| Compound | Symmetry | Case | Theory | Result |
|---|---|---|---|---|
| In2Ga3As5 | Imm2 | - | PET-OMat-S (machine-learned potential) | lowest optical phonon at the zone centre (negative if imaginary) 45.25 cm⁻¹; mean lattice thermal conductivity at 300 K 12.10 W/(m K); mean lattice thermal conductivity at 300 K with a single isotope of each element 12.16 W/(m K) |
| Al6P3SbAs2 | Cm | - | GFN1-xTB (tight binding) | lowest optical phonon at the zone centre (negative if imaginary) 15.34 cm⁻¹ |
| FeAs2 | I4/mcm | - | HISS | lowest optical phonon at the zone centre (negative if imaginary) -101.4 cm⁻¹ |
| BeZn4Se3Te2 | Imm2 | -1% [010] uniaxial strain | DFT-r2SCAN | lowest optical phonon at the zone centre (negative if imaginary) 47.27 cm⁻¹; mean electronic relative permittivity 6.855; long-wavelength refractive index (mean over directions) 2.618 |
| CdHg2ZnTe4 | P-4m2 | under biaxial strain of +1% in the (110) plane | DFT-HSE06 | lowest optical phonon at the zone centre (negative if imaginary) 25.11 cm⁻¹ |
| germanium ditelluride | P-3m1 | - | WC | lowest optical phonon at the zone centre (negative if imaginary) 104.6 cm⁻¹ |
| RuRhAu2 | I-4m2 | - | DFT-r2SCAN | lowest optical phonon at the zone centre (negative if imaginary) 125.5 cm⁻¹ |
| Pt2CoAl | P4/mmm | - | DFT-r2SCAN | lowest optical phonon at the zone centre (negative if imaginary) 91.88 cm⁻¹ |
| SrHe2TiF6 | Fm-3m | - | DFT-PBEsol | lowest optical phonon at the zone centre (negative if imaginary) 30.10 cm⁻¹; mean electronic relative permittivity 2.115; long-wavelength refractive index (mean over directions) 1.454; birefringence (extraordinary less ordinary index) 0.000 |
| YSc3Al2N6 | P2/m | - | DFT-PBEsol | lowest optical phonon at the zone centre (negative if imaginary) 77.29 cm⁻¹ |
| Cs2Ca2AsSb | P4mm | - | PET-OMAD-S (machine-learned potential) | lowest optical phonon at the zone centre (negative if imaginary) 40.55 cm⁻¹; mean lattice thermal conductivity at 300 K 0.936 W/(m K); lattice thermal conductivity across the c axis at 300 K 1.179 W/(m K); lattice thermal conductivity along the c axis at 300 K 0.450 W/(m K); mean lattice thermal conductivity at 300 K with a single isotope of each element 0.948 W/(m K) |
| Mg2AsCl | P4/mmm | - | DFT-PBEsol | lowest optical phonon at the zone centre (negative if imaginary) 43.28 cm⁻¹ |